DFT results

Formula  Space group  Functional  Remark  Alloy formation enthalpy from the Cmcm parent compounds Au2PbP2 and Au2SiP2 [meV/atom]
Au4PbSiP4  Amm2  WC  doubtful: it includes the strain energy of another functional's geometry  -14.25